DFT results

The reaction SiHCl3(g) + H* → SiHCl2* + HCl(g) (exchange with a surface group; the two bonds swap partners) at a surface Si atom on H/Si(110) (in-plane supercell area 1.25 nm²) was studied in ωB97M-V//r2SCAN+rVV10 (remark: not checked against measurements), where its adsorption energy before reaction (negative if bound) equals -0.33 eV, its reaction energy (from the separated reactants to the separated products) equals 0.80 eV, its reaction energy (from the separated reactants to the adsorbed products, before desorption) equals 0.56 eV and its desorption energy of the gaseous product equals 0.24 eV. The etch step (*O)3Ge(OH) + HF(g) → (*O)3GeF + H2O(g) (HF replacing OH; Ge in place of the reacting Si atom) on α-cristobalite SiO2(101) at a single-silanol coverage of 4.9 groups/nm² (A_cell = 1.63 nm²) was studied in RPBE//r2SCAN+rVV10 (remark: not checked against measurements), where its adsorption energy before reaction (negative if bound) equals -0.38 eV, its reaction energy (from the separated reactants to the separated products) equals -0.24 eV, its reaction energy (from the separated reactants to the adsorbed products, before desorption) equals -0.59 eV and its desorption energy of the gaseous product equals 0.35 eV. The reaction Si-H* + MoO2Cl2 → Si-MoO2Cl* + HCl (ligand exchange on a hydrogen-ended surface) on H/Si0.5Ge0.5(100)-(2×1) with 1 H on every dimer atom (in-plane supercell area 1.22 nm²) was studied in HSE06-D3(BJ)//r2SCAN+rVV10 with a ωB97M-V cluster correction (remark: not checked against measurements; one random arrangement of the alloy), where its adsorption energy before reaction (negative if bound) equals -0.62 eV, its reaction energy (from the separated reactants to the separated products) equals 0.36 eV, its reaction energy (from the separated reactants to the adsorbed products, before desorption) equals 0.07 eV and its desorption energy of the gaseous product equals 0.29 eV.